Calculated properties

Compound; Symmetry; System; Theory; Remark; Result
oxygen-vacancy–selenium complex near the interface of an amorphous Al2O3 film on amorphous InGaZnO4; -; 0.2 Å into the amorphous InGaZnO4 from interface 1; HISS; "one site in one model; the glass itself may hold the carrier; its depth differs with its charge; the same calculation in HSE06 missed its lab check"; defect level (+2/0) above E_V of a-InGaZnO4 2.88 eV
amorphous InGaZnO4 capped with amorphous HfO2; -; "O atom (bonded to 1 Zn at 2.06 Å and 3 In at 2.12 to 2.18 Å; 5.3 Å from the defect's centre; 4.7 Å into the amorphous InGaZnO4 from the other interface) at an O vacancy (charge +2; 6.3 Å into the amorphous InGaZnO4 from the interface) in a stack"; r2SCAN ΔSCF on HSE06 geometries; "atoms' shifts narrowly missed their lab check; one small model of the interface; includes a wider rearrangement of the stack; atoms move off their sites"; O 1s core-level shift (CLS) referenced to the same atom in the defect-free cell 1.03 eV
baddeleyite (ZrO2); -; Si–O complex (Si_Zr–O_i), charge -1, spin 1/2, about C1 symmetry, nucleus: O with 4 Zr at 2.15 to 2.26 Å and 1 O at 2.37 Å, 3.95 Å from the atom with the most spin; hybrid DFT (HSE06); this charge is never the stable one; p contribution to the site's PAW-sphere spin magnetisation 0.012 electrons
elementary step CH3N(C)CHCHO* + * → CH3N(C)CHCO* + H* on Co(0001); -; -; RPBE//rev-vdW-DF2; -; intrinsic activation energy of the surface step, from the adsorbed reactant 0.94 eV
amorphous In-Ga oxide (In:Ga = 1:2); -; "In atom (neighbours O at 2.09, 2.10, 2.13, 2.30 and 2.38 Å; H at 1.81 Å; nearest metal Ga at 3.00 Å; 1.81 Å from the defect) at interstitial H (charge -1; as H on metal; nearest metals In at 1.8 Å, Ga at 1.9 Å, Ga at 2.6 Å, In at 2.7 Å and Ga at 3.2 Å)"; LAK on r2SCAN geometries; "such values missed their lab check, which had only other elements; a learned potential made the glass; usually not the lowest form at this charge"; "indium-115 quadrupolar coupling C_Q -281 MHz; electric-field-gradient (EFG) asymmetry η 0.35"
GaN (P63mc) at a doping level of 1.2×10²¹ cm⁻³ (2.78% substitution of N by As); -; periodic array of neutral dopants, at the undoped r2SCAN lattice, no spin-orbit coupling; TASK on r2SCAN geometries; not checked against measurements; cell volume times rms matrix element of the dopant potential between conduction states separated by 0.61 Å⁻¹ and lying 1.21 eV from the band edge 34 eV Å³
TaIr; Pmma, No. 51; (101) top surface, current in that plane and perpendicular to [010], single crystal with fully diffuse surfaces; PBEsol + a Boltzmann size-effect model; "not checked against measurements; its bulk resistivity comes from a calculation that missed its lab check; the lattice has imaginary phonons at 295 K in one or more functionals"; "resistivity at 295 K for a film thickness of 5 nm 56.4 micro-ohm cm; resistivity at 295 K for a film thickness of 10 nm 49.6 micro-ohm cm; resistivity at 295 K for a film thickness of 20 nm 46.1 micro-ohm cm"
WS2; -; S primary knock-on atom (PKA), 2H polytype, bonded to 3 W, 150-atom cell at 0 K, at r2SCAN+rVV10's lattice, kicked along [-1 0.04 0.96 0.42], 4° from pointing at a bonded neighbour, on a line that passes 0.2 Å from the W atom 2.4 Å ahead, one trajectory after a recoil of 17.2 eV; r2SCAN molecular dynamics; -; "ΔE_pot at 39.36 fs (relative to the pristine crystal) 6.29 eV; ΔE_pot at 58.39 fs (relative to the pristine crystal) 11.25 eV; ΔE_pot at 87.58 fs (relative to the pristine crystal) 13.73 eV; ΔE_pot at 135.36 fs (relative to the pristine crystal) 14.59 eV; ΔE_pot at 196.19 fs (relative to the pristine crystal) 13.27 eV; ΔE_pot at 297.05 fs (relative to the pristine crystal) 13.27 eV"
amorphous Ga-Zn-O with Ga:Zn = 5:1; -; "O atom (bonded to 3 Ga; 2.79 Å from the defect) at an O vacancy holding two H (charge 0; as two H on metals; the missing O was bonded to 3 Ga; nearest metals Ga at 1.9 Å, Ga at 2.1 Å, Ga at 2.6 Å, Ga at 3.0 Å and Ga at 3.4 Å)"; HSE06 on r2SCAN geometries; "such values missed their lab check; a learned potential made the glass"; ¹⁷O quadrupolar coupling constant C_Q 5.07 MHz
thermal ALD of RuSi on Ru/Si-terminated CsCl-type RuSi(110) from RuH2(PF3)4, then SiH2I2; -; doses: 10 Pa for 2 s then 100 Pa for 10 s, with 5 s purges; a mean-field microkinetic model on rev-vdW-DF2 (worse than guessing on published processes); "this model missed its lab check; growth from the precursor alone may be false; some by-products' volatility is assumed; by-products leave only because the model's crowding weakens their binding; unlimited, CVD-like growth from an endless supply of gas, off the film's composition; the precursor alone deposits more if its residues can form a compound; not yet steady"; "net Ru atom uptake per ALD cycle at 400 °C 0.27 atoms/nm²; net Si atom uptake per ALD cycle at 400 °C 0.40 atoms/nm²"
β-phase Si3N4(0001) with mixed surface termination, 6.0 NH2 plus 6.0 NH per nm²; -; "etch step (*N)SiF3 + HF(g) + HF(g) → *NH + HF(g) + SiF4(g) (HF breaking the last Si-N back bond, with a second HF as the proton's relay; once the site has reacted with 2 HF; the site also has a dative bond), 1.50 nm² cell"; RPBE//r2SCAN+rVV10; "r2SCAN+rVV10 missed its lab check on barriers; a higher saddle may lie on the way; a lower path may exist; the reference surface relaxed to a lower form; the saddle covers only a later part of the step"; E_TS relative to the separated reactants 1.05 eV
non-crystalline In–Ga–Zn oxide with [In]:[Ga]:[Zn] = 3:2:1; -; O atom (of those within 4 Å) whose 1s level changes most at an O vacancy (charge 0); LAK with a full core hole on r2SCAN geometries; "such values missed their lab check; a learned potential made the glass; some sites may ionize in a larger cell; some sites aren't minima in HSE06; some sites include a lasting rearrangement of the glass"; "onset energy E_onset of the O K absorption edge at 0.25 Mb (average of the 7 sites with a first coordination shell of 1 In, 1 Ga and 1 Zn, 1 eV broadening, calibrated against the measured ZnO peak) 531.61 eV; O K-edge XAS centroid (528–548 eV, 1 eV broadening, calibrated to the measured ZnO peak, averaged over 32 sites) 538.45 eV; lowest of 32 site-resolved oxygen K-edge absorption centroids (taken from 528 to 548 eV, spectra broadened by 1 eV and calibrated to the experimental ZnO peak) 537.80 eV; center of gravity of the O K-edge absorption spectrum between 528 and 548 eV (broadened by 1 eV, calibrated against the measured peak of ZnO, highest of 32 sites) 539.19 eV; 1-sigma spread of the intensity-weighted mean energy of the O K-edge absorption over 32 sites 0.34 eV; normalized first moment of the O K-edge XAS (528 to 548 eV, 1 eV broadening, aligned to the measured ZnO peak), averaged across the 7 sites with bonds to 2 In and 1 Ga 538.38 eV"
Hhfac adsorbed on Al/Cu-terminated η2-CuAl(001) (axes b < c < a); -; Hhfac: hexafluoroacetylacetone (enol); RPBE//rev-vdW-DF2; the same calculation in rev-vdW-DF2 missed its lab check; "binding energy to the surface (negative if bound) -1.49 eV; energy of formation from H2O(g), CH4(g), HF(g) and H2(g) 9.84 eV"
reaction Ru(hfac)2(CO)2* → Ru(hfac)2(CO)* + CO* on Ru(0001) precovered with 5.0 O per nm²; -; 1.59 nm² cell, hfac: hexafluoroacetylacetonate; RPBE//rev-vdW-DF2; -; transition-state energy relative to that on the clean surface, both referenced to the gas phase 1.24 eV
BCl3 on a (2×2)-O overlayer at fcc hollows on Pt(111), θ_O = 1/4 ML; -; coverage 0.94 per nm², intact; r2SCAN+rVV10; "partly dissociated, with a bond stretched by over 18%; a bond of the surface opens"; "surface deformation energy 2.26 eV; energy cost of distorting the adsorbate from its free geometry to its adsorbed geometry 3.21 eV; adsorbate-surface interaction energy relative to the deformed fragments -7.35 eV; adsorption energy contribution from nonlocal vdW correlation -0.49 eV; zero-point vibrational energy difference upon adsorption 0.02 eV; largest harmonic wavenumber of the adsorbed species 1250 cm^-1"
clean (110) surface of tungsten; -; "C atom (in C8H24N4Ta; bonded to 3 H and N; one of 8 alike) of the adsorbed product of the step Ta(NMe2)5 → Ta(NMe2)4* + NMe2*, coverage 0.88 per nm²"; r2SCAN ΔSCF on r2SCAN+rVV10 geometries; "not checked against measurements; the product may have lower forms"; "C 1s BE shift (adsorbate-free surface WF added, ref. C bonded to 3 H and N in PDMAT gas) -0.01 eV; initial-state part of the C 1s shift (relative to C bonded to 3 H and N in gaseous Ta(NMe2)5, after adding the adsorbate-free surface's work function) 2.39 eV; final-state (screening) part of the C 1s shift (relative to C bonded to 3 H and N in gaseous Ta(NMe2)5, after adding the adsorbate-free surface's work function) -2.40 eV"
hydroxylated (001) face of anatase-phase TiO2 bearing 4.7 terminal OH groups per square nanometer; -; "C atom (in C12H30N3Ti; bonded to 3 H and C; one of 6 alike) of the adsorbed product of the step O-H* + Ti(NEt2)4 → O-Ti(NEt2)3* + HNEt2, coverage 0.78 per nm²"; r2SCAN ΔSCF on r2SCAN+rVV10 geometries; "not checked against measurements; the real surface's full reconstruction is left out; the product may have lower forms"; "core-level C 1s binding-energy shift (relative to C bonded to 3 H and C in gaseous Ti(NEt2)4) -0.18 eV; initial-state part of the C 1s shift (relative to C bonded to 3 H and C in gaseous Ti(NEt2)4) 0.66 eV; final-state (screening) part of the C 1s shift (relative to C bonded to 3 H and C in gaseous Ti(NEt2)4) -0.84 eV"
clean diamond(001)-(2×1) surface; -; neutral Ge atom on C's site, 1.01 nm² cell; r2SCAN+rVV10; "this method missed its lab check; includes a rearrangement of the surface"; "segregation energy from the ninth to the top atomic layer, negative if favourable -5.71 eV; E(layer 3, under a dimer row) − E(layer 9) -1.29 eV"
amorphous In-Zn-O with In:Zn = 1:2; -; "O atom (bonded to 4 Zn; to 5 Zn without the defect; 2.88 Å from the defect) at an O vacancy holding one H (charge -1; as H on metal; the missing O was bonded to 4 Zn; nearest metals Zn at 1.7 Å, Zn at 1.8 Å, Zn at 2.3 Å, Zn at 3.2 Å and Zn at 3.4 Å)"; HSE06 on r2SCAN geometries; "such values missed their lab check; a learned potential made the glass; it may ionize in a larger cell; metals trap two of the electrons, and in HSE06 such forms are almost never as stable as charge +1; includes a lasting rearrangement of the glass"; ¹⁷O quadrupolar coupling constant C_Q 5.94 MHz
hydroxylated (101) surface of α-cristobalite SiO2 with 4.9 single silanol groups nm⁻²; -; etch step (*O)3Si(OH) + HF(g) + HF(g) → (*O)3SiF + HF(g) + H2O(g) (HF replacing OH, with a second HF as the proton's relay), 1.63 nm² cell; r2SCAN+rVV10; this method missed its lab check on barriers; ΔE‡ relative to the adsorbed state 0.92 eV
fluorinated monoclinic HfO2(-111) surface at a F coverage of 18.3 nm⁻²; -; "reaction Hf* + 4 F* + en(g) → Hf vacancy + HfF4(en)(g) (en = ethylenediamine) at a top Hf atom (originally bonded to 6 F; already out on the surface, 6.3 Å from its lattice site), in a rebuilt form of the surface, 1.31 nm² cell"; r2SCAN+rVV10; "not checked against measurements; the surface has many rebuilt forms, and lower ones may exist; the surface is metastable, as it has a lower form"; overall reaction energy per atom removed 0.56 eV
neighbouring Bi_B + V_N pair in unsupported monolayer h-BN; -; -; r2SCAN+rVV10; "depends on the cell's size; not checked against measurements"; formation energy when neutral (from solid Bi, α-B and N2 gas) 9.66 eV
wet-etch step in which aqueous F⁻ breaks the Si-O bond of the SiO2 cluster model SiF3-OSi(OH)3; -; 1 further explicit water, etchant at 1 mol/L, associative path; ωB97M-V/C-PCM//B3LYP-D4; "this method missed its lab check; the change with temperature is unreliable; with so few waters the barrier may be far off"; base-10 logarithm of the per-bond Eyring rate in s⁻¹ at 80 °C and an etchant concentration of 1 mol L⁻¹ 2.2
SiGe (F-43m) with Mg replacing 1.56% of the Ge atoms (3.7×10²⁰ cm⁻³); -; ordered alloy, periodic array of neutral dopants, at the undoped r2SCAN lattice, no spin-orbit coupling; LAK on r2SCAN geometries; "not checked against measurements; its carriers are neither clearly free nor bound"; "L-valley energy relative to the conduction band minimum in the undoped host 0.451 eV; doping-induced shift of the L valley relative to the conduction band edge -0.005 eV"